| crystal | space group | system | method | remark | σ_true (compression positive) at compressive strain ε = 16% [GPa] | σ_true (compression positive) at compressive strain ε = 16.2% [GPa] | σ_true (compression positive) at compressive strain ε = 16.5% [GPa] | σ_true (compression positive) at compressive strain ε = 17% [GPa] | σ_true (compression positive) at compressive strain ε = 17.5% [GPa] | σ_true (compression positive) at compressive strain ε = 18% [GPa] |
|---|---|---|---|---|---|---|---|---|---|---|
| Si3N4 | #176 | β-Si3N4 structure, uniaxial compression along [2-1-10], all other stress components relaxed | r2SCAN | the structure may change to another form before the highest stress | 40.1 | 41.4 | 42.0 | 42.7 | 43.7 | 43.9 |